1. Sc2HfSe4 (Cmmm): r²SCAN density 6.16 g/cm^3, E_compound − E_competing phases 20 meV per atom, cohesion energy 5.27 eV/atom, electronic density of states at the Fermi level N(E_F) 0.47 per eV per atom
2. Fe₂Ga₃Mn (No. 123): r²SCAN density 7.70 g/cm^3, cohesion energy 3.59 eV/atom, electronic density of states at the Fermi level N(E_F) 0.336 per eV per atom
3. ordered scheelite-type bismuth iron molybdate: r²SCAN density 7.12 g/cm^3, E_compound − E_competing phases -4 meV per atom, cohesion energy 4.94 eV/atom; vs experiment: Bi3FeMo2O12 (phase not stated): density = 7.16 g/cm³ (monoclinic, Fe and Mo ordered, powder X-ray diffraction)
4. SrPo (Fm-3m): r²SCAN density 6.11 g/cm^3, E_compound − E_competing phases -370 meV per atom, cohesion energy 3.76 eV/atom; vs experiment: density = 6.3 g/cm³ (halite type)
5. B1 titanium(IV) carbide: r²SCAN density 4.91 g/cm^3, E_compound − E_competing phases -47 meV per atom, cohesion energy 7.12 eV/atom, electronic density of states at the Fermi level N(E_F) 0.12 per eV per atom; vs experiment: density = 4.9 g/cm³ (whisker), cohesive energy = 7.3 eV per atom (rock salt)
6. Ge₄Mo₃Y₂ (No. 62): r²SCAN density 7.87 g/cm^3, E_compound − E_competing phases -41 meV per atom, cohesion energy 5.09 eV/atom, electronic density of states at the Fermi level N(E_F) 0.30 per eV per atom
7. Cr₃InMn₂Se₈ (No. 166): r²SCAN density 5.32 g/cm^3, E_compound − E_competing phases 20 meV per atom, cohesion energy 3.67 eV/atom
8. Ba3Pt4In4 (I-43m): r²SCAN density 9.08 g/cm^3, E_compound − E_competing phases 59 meV per atom, cohesion energy 4.27 eV/atom, electronic density of states at the Fermi level N(E_F) 0.32 per eV per atom
9. SnO(SeO4) (C2/c): r²SCAN+rVV10 density 4.68 g/cm^3, E_compound − E_competing phases 81 meV per atom, cohesion energy 3.99 eV/atom
10. Bi₃La₂Sn₃ (No. 47): r²SCAN+rVV10 density 8.98 g/cm^3, E_compound − E_competing phases 57 meV per atom, cohesion energy 3.91 eV/atom, electronic density of states at the Fermi level N(E_F) 0.64 per eV per atom
11. ZrNb2C2 (Immm): r²SCAN density 7.06 g/cm^3, E_compound − E_competing phases 14 meV per atom, cohesion energy 7.50 eV/atom, electronic density of states at the Fermi level N(E_F) 0.29 per eV per atom
12. Ce4Ge5Si2 (P2/m): r²SCAN density 6.56 g/cm^3, E_compound − E_competing phases 5 meV per atom, cohesion energy 4.81 eV/atom, electronic density of states at the Fermi level N(E_F) 0.50 per eV per atom